compound & system & method & remark & ¹⁷O QCC (C_Q) [MHz] \\
\hline
a-InGaZnO$_4$ obtained at a quenching rate of 270 K ps⁻¹ & O atom (bonded to 3 In and 1 Zn; 2.98 Å from the defect) at interstitial H (charge -1; as a hydroxyl; nearest metals Zn at 2.6 Å, Zn at 2.7 Å, Zn at 2.8 Å, In at 2.9 Å and In at 3.3 Å) & LAK on r2SCAN geometries & such values missed their lab check; a learned potential made the glass; metals trap two of the electrons, and in HSE06 such forms are almost never as stable as charge +1; includes a lasting rearrangement of the glass & -1.70 \\